## hydroxylated α-cristobalite SiO2(101) with 4.9 single silanols per nm², reaction O-H* + O-SiCl3* → (O)2SiCl2* + HCl (later ligand exchange; following O-H* + SiCl4 → O-SiCl3* + HCl; the grafted Si is bonded to one O of the surface), periodic surface cell, 1.63 nm²
transition-state theory on r2SCAN+rVV10 results
remark: this method missed its lab check on barriers
decadic logarithm of the kinetic constant for passing over the barrier, k in s⁻¹, at 100 °C: -6.7
decadic logarithm of the kinetic constant for passing over the barrier, k in s⁻¹, at 200 °C: -2.8
decadic logarithm of the kinetic constant for passing over the barrier, k in s⁻¹, at 300 °C: -0.3
decadic logarithm of the kinetic constant for passing over the barrier, k in s⁻¹, at 400 °C: 1.4